Calculated properties

We ran our DFT code (r2SCAN) on GeO₂ doped to 10^15 cm⁻³ with aluminum, grown at 1010 °C in 10^0 bar of hydrogen with the anion chemical potential a fraction 1 of the way from the anion-poor to the anion-rich limit, and subsequently annealed at 1000 °C (remark: hydrogen from H2 or its compound with the anion, whichever gives it the lower chemical potential) and found that its Fermi energy at 300 K is 0.275 eV, its log10 of the solubility limit in cm⁻³ is 20.48 and its supersaturation Δμ is -2.36 eV.
When ZnO, doped with 10^16.3 cm⁻³ Li and 10^16 cm⁻³ Bi, grown at 600 °C with anion share 1 is calculated with VASP (PBEsol with hybrid band edges), the Fermi energy at 300 K is 1.09 eV, the acceptor level EA is 0.400 eV, the log10 of the solubility limit in cm⁻³ is 17.84 and the supersaturation Δμ is -0.177 eV.
We ran our DFT code (r2SCAN) on cubic GaN:Mg (N_Mg = 10^18 cm⁻³, T_growth = 1050 °C, anion share = 0) and found that its Fermi energy at 300 K is 0.140 eV and its acceptor level EA is 0.127 eV.